First-principles data

Mg4ZnSe5 [R3m], Ge on Se's site by the study of a defect (r²SCAN+rVV10, against HSE06's band edges) => E_f(defect) at E_F = (E_V + E_C)/2 for the most favorable chemical potentials 2.98 eV
ordered Mg0.25Cd0.75Te [Amm2], P_Te by the study of a defect (r²SCAN+rVV10, against HSE06's band edges) => E_f(defect) at E_F = (E_V + E_C)/2 for the most favorable chemical potentials 0.59 eV
ZrO2 (zirconium dioxide) [Pca21], H_i by the study of a defect (r²SCAN, against HSE06's band edges) => E_f(defect) at E_F = (E_V + E_C)/2 for the most favorable chemical potentials 0.87 eV
Zn3BeS4 [R3m], O on S's site by the study of a defect (r²SCAN, against HSE06's band edges) => E_f(defect) at E_F = (E_V + E_C)/2 for the most favorable chemical potentials 2.06 eV
GeSe2 (germanium diselenide) [Fdd2], As_Ge by the study of a defect (r²SCAN+rVV10, against HSE06's band edges) => E_f(defect) at E_F = (E_V + E_C)/2 for the most favorable chemical potentials 0.75 eV, defect formation energy E_f (most stable site, E_F at mid-gap, growth conditions favoring the defect) 0.75 eV
Bi4GeSe7 [P-3m1], H_i by the study of a defect (r²SCAN+rVV10, against HSE06's band edges) => E_f(defect) at E_F = (E_V + E_C)/2 for the most favorable chemical potentials 1.22 eV
alpha-platinum dioxide [P-3m1], C_O by the study of a defect (r²SCAN+rVV10, against HSE06's band edges) => E_f(defect) at E_F = (E_V + E_C)/2 for the most favorable chemical potentials 5.79 eV
MgHgZn2Se4 [I-42m], interstitial Cl by the study of a defect (r²SCAN+rVV10, against HSE06's band edges) => E_f(defect) at E_F = (E_V + E_C)/2 for the most favorable chemical potentials 2.13 eV, energy to form the interstitial from its elemental reservoir at a mid-gap Fermi level 0.23 eV
CdZnSi2P4 [I-4], Li on Cd's site by the study of a defect (r²SCAN, against HSE06's band edges) => E_f(defect) at E_F = (E_V + E_C)/2 for the most favorable chemical potentials 0.32 eV, defect formation energy E_f (most stable site, E_F at mid-gap, growth conditions favoring the defect) 0.32 eV
SiB3 (silicon triboride) [Imma], P_i by the study of a defect (r²SCAN, against HSE06's band edges) => E_f(defect) at E_F = (E_V + E_C)/2 for the most favorable chemical potentials 4.77 eV, energy to form the interstitial from its elemental reservoir at a mid-gap Fermi level 2.84 eV
MgB7 (magnesium heptaboride) [Imma], Ni_B by the study of a defect (r²SCAN, against HSE06's band edges) => E_f(defect) at E_F = (E_V + E_C)/2 for the most favorable chemical potentials 2.91 eV
moissanite-6H (silicon carbide), Co_Si by the study of a defect (r²SCAN, against HSE06's band edges) => E_f(defect) at E_F = (E_V + E_C)/2 for the most favorable chemical potentials 3.77 eV, defect formation energy E_f (most stable site, E_F at mid-gap, growth conditions favoring the defect) 3.77 eV
sinoite (disilicon dinitride oxide), Cu_i by the study of a defect (r²SCAN, against HSE06's band edges) => E_f(defect) at E_F = (E_V + E_C)/2 for the most favorable chemical potentials 2.68 eV, energy to form the interstitial from its elemental reservoir at a mid-gap Fermi level 2.68 eV
WMo3Se8 [P-6m2], P on Se's site by the study of a defect (r²SCAN+rVV10, against HSE06's band edges) => E_f(defect) at E_F = (E_V + E_C)/2 for the most favorable chemical potentials 0.65 eV
t-tellurium, H_i by the study of a defect (r²SCAN+rVV10, against HSE06's band edges) => E_f(defect) at E_F = (E_V + E_C)/2 for the most favorable chemical potentials 1.61 eV
scandium gallium oxide (Sc3Ga5O12) [Ia-3d], Co_Ga by the study of a defect (r²SCAN, against HSE06's band edges) => E_f(defect) at E_F = (E_V + E_C)/2 for the most favorable chemical potentials 0.21 eV, defect formation energy E_f (most stable site, E_F at mid-gap, growth conditions favoring the defect) 0.21 eV
monoclinic sodium antimony disulfide, Va_S by the study of a defect (r²SCAN, against HSE06's band edges) => E_f(defect) at E_F = (E_V + E_C)/2 for the most favorable chemical potentials 0.99 eV
alumotantite (aluminum tantalate), F_O by the study of a defect (r²SCAN, against HSE06's band edges, with one trapped carrier's self-interaction removed) => E_f(defect) at E_F = (E_V + E_C)/2 for the most favorable chemical potentials -0.81 eV
ordered Sc0.25Ga0.75N [Cm], Pd_i by the study of a defect (r²SCAN, against HSE06's band edges) => E_f(defect) at E_F = (E_V + E_C)/2 for the most favorable chemical potentials 5.15 eV, energy to form the interstitial from its elemental reservoir at a mid-gap Fermi level 4.12 eV
Ag4CdGe2S7 [Cc], Zn_i by the study of a defect (r²SCAN, against HSE06's band edges) => E_f(defect) at E_F = (E_V + E_C)/2 for the most favorable chemical potentials 1.65 eV, energy to form the interstitial from its elemental reservoir at a mid-gap Fermi level 0.17 eV
BeZnSi2P4 [I-4], H_i by the study of a defect (r²SCAN, against HSE06's band edges) => E_f(defect) at E_F = (E_V + E_C)/2 for the most favorable chemical potentials 1.76 eV
Cu2ZnSiTe3S [Cm], Cu_Zn by the study of a defect (r²SCAN, against HSE06's band edges) => E_f(defect) at E_F = (E_V + E_C)/2 for the most favorable chemical potentials -0.23 eV, defect formation energy E_f (most stable site, E_F at mid-gap, growth conditions favoring the defect) -0.23 eV
CuAu-ordered In0.5Ga0.5Sb [P-4m2], Fe_In by the study of a defect (r²SCAN+rVV10, against HSE06's band edges) => E_f(defect) at E_F = (E_V + E_C)/2 for the most favorable chemical potentials 1.26 eV
ordered Ge0.5Si0.5O2 [P3121], B_Si by the study of a defect (r²SCAN, against HSE06's band edges, with one trapped carrier's self-interaction removed) => E_f(defect) at E_F = (E_V + E_C)/2 for the most favorable chemical potentials 1.05 eV